Computed values

compound & space group & theory & interband part of Im ε(ω) at a photon energy of 3 eV & interband part of Im ε(ω) at a photon energy of 5 eV \\
\hline
CaAu4Si2 & Cmmm & r2SCAN meta-GGA & 11 & 6.1 \\